Computed values

Calculations on the (100) surface of Ra2GeO4 [I4/mmm] (10.1 Å film) with HISS yield an ionization potential of 4.54 eV.
With WC, we obtain for a (11-20) film of MgZnIn (about 9 Å thick, with Tl for the outermost In) a vacuum work function of 3.80 eV.
With PBEsol, we obtain for the (100) surface of RbAgI2 [I-4m2] (4.5 Å film) an ionization potential of 5.34 eV.
Calculations on a neutral Ti vacancy defect in Cu4Ti3Si2 [P-62m] (27-atom cell) with HSE06 yield a density of states within about 0.4 eV of the Fermi energy of 0.374 states/eV per atom.
In the lab, Mo (bcc, Im-3m) shows a mean surface energy of 2.2 J/m². Calculations on A15 molybdenum(001) surface (8.1 Å film) with LDA (remark: doubtful: it includes the strain energy of another functional's geometry) yield a surface energy of 3.22 J/m2.
Calculations on a neutral B interstitial in VS [P-6m2] (36-atom cell) with rVV10 yield a density of states within about 0.4 eV of the Fermi energy of 0.744 states/eV per atom.
Calculations on Ni3Sn-type InTi3 with vdW-DF-cx yield a density of states within about 0.4 eV of the Fermi energy of 1.251 states/eV per atom.
With HISS, we obtain for CdZr(110) surface [P4/nmm] (6.5 Å film) a vacuum work function of 3.66 eV.